With HSE06 (relaxed in HSE06), we obtain for interstitial H in amorphous Ga-Zn oxide (Ga:Zn = 1:5) (150-atom sample no. 7, Fermi level at the conduction band minimum, against ½H2) (remark: a learned potential made the glass; not checked against measurements; includes a lasting rearrangement of the glass) a ΔE_f of OH adjacent to two trapped electrons at its lowest-energy site (q = -1) of -0.09 eV.